Computed values

Ag₂CuIn₃La₃ (P6̄2m, #189) / DFT (r2SCAN) (remark: metallic, and in good metals electrons carry most of the heat) / bulk-to-shear modulus ratio: 2.31 / longitudinal sound velocity: 3.65 km s⁻¹ / S-wave velocity VS: 1.91 km s⁻¹ / average acoustic velocity: 2.14 km s⁻¹ / Debye temp.: 217 K / minimum lattice thermal conductivity: 0.48 W/m·K